1. dimanganese arsenide (Mn₂As) (#129): PBEsol density ρ 7.839 g/cm3, mean distance to the closest neighbouring atom 2.401 Å, lattice parameter a 3.542 Å, c 6.240 Å, ⟨d⟩ from the As site to its 9 NNs 2.480 Å [experimental value: a = 3.78 Å (tetragonal, powder, 298 K, x-ray diffraction)]
2. W₂Ti (#65): r2SCAN density ρ 14.52 g/cm3, mean distance to the closest neighbouring atom 2.725 Å, lattice parameter a 4.476 Å, length of lattice vector b 13.47 Å, c 3.153 Å, ⟨d⟩ from the Ti site to its 8 NNs 2.749 Å
3. potassium tetrachlorozincate (K₂ZnCl₄) (#139): HSE06 density ρ 2.479 g/cm3, mean distance to the closest neighbouring atom 2.644 Å, lattice parameter a 4.985 Å, c 15.39 Å, ⟨d⟩ from the K site to its 9 NNs 3.380 Å
4. CaAu₂SiSTe₃ (#8): r2SCAN density ρ 6.359 g/cm3, mean distance to the closest neighbouring atom 2.455 Å, lattice parameter a 9.633 Å, length of lattice vector b 8.861 Å, c 7.055 Å, lattice angle β of the conventional cell 130.5 degrees
5. W₂TaAl (#131): r2SCAN density ρ 14.99 g/cm3, mean distance to the closest neighbouring atom 2.585 Å, lattice parameter a 5.037 Å, c 5.024 Å, ⟨d⟩ from the Ta site to its 2 NNs 2.512 Å
6. Zr2VW (R-3m): PBEsol density ρ 9.551 g/cm3, mean distance to the closest neighbouring atom 2.858 Å, lattice parameter a 4.662 Å, c 11.56 Å, ⟨d⟩ from the W site to its 8 NNs 2.867 Å
7. PbGe₂SSe₂ (#164): r2SCAN density ρ 6.382 g/cm3, mean distance to the closest neighbouring atom 2.822 Å, lattice parameter a 4.033 Å, c 10.02 Å, ⟨d⟩ from the Ge site to its 6 NNs 2.783 Å
8. Ba2Pb2P2O (I4/mmm): r2SCAN density ρ 6.451 g/cm3, mean distance to the closest neighbouring atom 2.767 Å, lattice parameter a 4.898 Å, c 16.46 Å, ⟨d⟩ from the Pb site to its 2 NNs 2.449 Å
9. Hf₂TiVN (#123): PBEsol density ρ 10.08 g/cm3, mean distance to the closest neighbouring atom 2.275 Å, lattice parameter a 4.396 Å, c 4.006 Å, ⟨d⟩ from the V site to its 12 NNs 3.019 Å
10. ordered PbSnTe₀.₅S₀.₅Se (#6): r2SCAN density ρ 6.721 g/cm3, mean distance to the closest neighbouring atom 2.855 Å, lattice parameter a 7.498 Å, length of lattice vector b 4.336 Å, c 7.789 Å, lattice angle β of the conventional cell 109.0 degrees
11. ordered Mg₀.₅Cd₀.₅O (#160): r2SCAN density ρ 4.997 g/cm3, mean distance to the closest neighbouring atom 2.022 Å, lattice parameter a 3.373 Å, c 17.07 Å, ⟨d⟩ from the O site to its 4 NNs 2.095 Å
12. Ti₂V₂Pt (#139): r2SCAN density ρ 8.824 g/cm3, mean distance to the closest neighbouring atom 2.649 Å, lattice parameter a 3.104 Å, c 15.34 Å, ⟨d⟩ from the Pt site to its 8 NNs 2.719 Å
13. FrCsPb2F6 (Fm-3m): r2SCAN density ρ 6.460 g/cm3, mean distance to the closest neighbouring atom 2.623 Å, lattice parameter a 9.688 Å, average distance from Fr to its 12 nearest neighbors 3.425 Å, average distance from Cs to its 12 nearest neighbors 3.425 Å
14. ZnIn₂SnO₆ (#148): r2SCAN density ρ 6.848 g/cm3, mean distance to the closest neighbouring atom 2.081 Å, lattice parameter a 5.426 Å, c 14.54 Å, ⟨d⟩ from the Sn site to its 6 NNs 2.072 Å
15. AlAsO4 (P21): HSE06 density ρ 2.692 g/cm3, mean distance to the closest neighbouring atom 1.673 Å, lattice parameter a 5.162 Å, length of lattice vector b 8.707 Å, c 5.234 Å, lattice angle β of the conventional cell 119.5 degrees [experimental value: AlAsO4 (P3121): density = 3.25 g/cm³]
16. ordered RbMgP₀.₅Sb₀.₅ (#99): PBEsol density ρ 3.487 g/cm3, mean distance to the closest neighbouring atom 3.014 Å, lattice parameter a 4.651 Å, c 8.194 Å, ⟨d⟩ from the Rb site to its 13 NNs 3.784 Å